Simulation summary

Within r²SCAN+rVV10 with HSE06 band edges, orthorhombic Ba$_{2}$ZnAs$_{2}$(010) deposited on cubic BaSe(100) is found to have a VBO (film − the substrate) of 1.61 eV and a CBO (film − the substrate) of 0.0620 eV.
a hexagonal Re(0001)/rhombohedral BiI$_{3}$(0001) junction was studied in r²SCAN+rVV10 (remark: this method failed a lab check: work of separation), where its work per unit area to separate the interface into two free surfaces equals 0.941 J m⁻².
Within r²SCAN+rVV10, the (10$\bar{1}$4) surface of ecandrewsite (zinc metatitanate) is found to have a γ$_{surf}$ of 1.1 J m⁻².
Fm-3m Cu(100) on P2/c ScNbO4(010) was studied in r²SCAN+rVV10, where its minimum distance across the interface d$_{min}$ equals 2.06 Å and its interface dipole (ID) equals 0.819 eV.